DFT results

the cleavage of the Si–Si bond in the Si cluster model Si(SiH<sub>3</sub>)<sub>2</sub>(OH)-SiH<sub>3</sub> by aqueous HF<sub>2</sub>⁻ (1 further explicit water, etchant at 1 mol/L, associative path) was studied in ωB97M-V/SMD//B3LYP-D4 (remark: this method missed its lab check; in ωB97M-V/SMD it lies below a neighboring minimum, so is no barrier from that side; with so few waters the separated reactants lie too high, so the etchant seems too reactive), where its ΔG‡ for H transfer via TS3 measured from the separated reactants at 25 °C equals 59.9 kJ mol⁻¹.
Within scalar-relativistic MP2, an isolated pair of neutral B and O atoms (lowest electronic state found, relative to the separate atoms) (remark: not checked against measurements) is found to have an interaction energy at a separation of 0.25 Å of 628.3 eV, an interaction energy at a separation of 0.3 Å of 421.8 eV, an interaction energy at a separation of 0.35 Å of 298.6 eV, an interaction energy at a separation of 0.4 Å of 221.2 eV, an interaction energy at a separation of 0.45 Å of 169.1 eV and an interaction energy at a separation of 0.5 Å of 127.2 eV.
Within r2SCAN+rVV10, a free-standing (101) film of 8 cation layers cut from polar orthorhombic (Pca21) Hf0.5Zr0.5O2 (polar axis c, Hf and Zr in alternate planes, with 2 × (O replaced by 2 F) on each face per 37 Å² cell) (remark: not checked against measurements; it may have no barrier to the lower form; only metastable) is found to have a polar displacement ratio u<sub>mid</sub>/u<sub>bulk</sub> (mid-film component along u<sub>bulk</sub>) of 55 %, a size of the in-plane polar shift between the cation and anion sublattices in the middle of the film of 0.155 Å and a surface-normal component of the polar displacement at mid-thickness (cations vs. anions, toward the positive face) of 0.075 Å.
Within DD-r2SCAN, a H–Hf defect pair (H<sub>i</sub>–Hf<sub>Si</sub>) in alpha-quartz silicon(IV) oxide [P3<sub>2</sub>21, no. 154] (total spin moment of 0 μB in the +1 charge state and 1 μB in the 0 charge state) (remark: one charge is never the lowest (negative U)) is found to have a donor level (+/0) above E<sub>v</sub> of 7.42 eV and a donor level (+/0) below E<sub>c</sub> of 3.16 eV.
A C atom (bonded to O and Ru, and to 3 Ru of the surface; one of 3 alike) of intact adsorbed tricarbonyl(1,3-cyclohexadiene)ruthenium on Ru(0001), with a quarter layer of O in hcp hollows (2×2) (coverage 0.99 per nm²) was studied in r2SCAN ΔSCF on r2SCAN+rVV10 geometries (remark: not checked against measurements), where its core-level C 1s binding-energy shift (relative to C bonded to O and Ru in gaseous Ru(chd)(CO)3, after adding the adsorbate-free surface's work function) equals -2.35 eV, its initial-state part of the C 1s shift (relative to C bonded to O and Ru in gaseous Ru(chd)(CO)3, after adding the adsorbate-free surface's work function) equals 0.78 eV and its final-state (screening) part of the C 1s shift (relative to C bonded to O and Ru in gaseous Ru(chd)(CO)3, after adding the adsorbate-free surface's work function) equals -3.13 eV.
Within harmonic transition-state theory on RPBE//rev-vdW-DF2, MoO<sub>2</sub>(NH<sub>3</sub>)Br* → MoO<sub>2</sub>(NH<sub>2</sub>)Br* + H* on the Mo/N-terminated β-Mo<sub>2</sub>N(001) surface is found to have a log10(k<sub>f</sub>/s⁻¹) at 200 °C of 5.7, a log10(k<sub>f</sub>/s⁻¹) at 300 °C of 6.8, a log10(k<sub>f</sub>/s⁻¹) at 400 °C of 7.6 and a log10(k<sub>rev</sub>/s⁻¹) at 300 °C, per site at unit coverages of -0.8.
The etch step (*Si)(*SiH)2SiH + CF2(g) → (*SiH)2SiH-CF2-*Si (CF2 inserting into the Si-Si back bond) on hydrogen-terminated silicon (110) with one Si-H bond per top-layer atom (in-plane cell area of 1.25 nm²) was studied in r2SCAN+rVV10, where its Si-C distance at the transition state (a bond that the reaction forms, shorter of two) equals 2.10 Å, its Si-C distance at the transition state (a bond that the reaction forms, longer of two) equals 2.51 Å and its scissile Si–Si bond length in the transition-state geometry equals 2.51 Å.
Within rev-vdW-DF2, the reaction Al(acac)(CH3)* → Al(acac)* + CH3* on Al/Rh-terminated RhAl(110) (acac: acetylacetonate) (remark: this method missed its lab check) is found to have a forward activation barrier from the adsorbed reactant of 1.14 eV.